DFT results

According to ωB97X-D3(BJ), gaseous SnMe(NH2)3⁺ (doublet, cation of: triamido(methyl)tin) has a θ_max(N–Sn–N) of 110 °.

According to ωB97X-D3(BJ), gaseous Sn(tBu)(NMe2)3⁻ (doublet, anion of: (tert-butyl)tris(dimethylamido)tin) has a θ_max(N–Sn–N) of 156 °.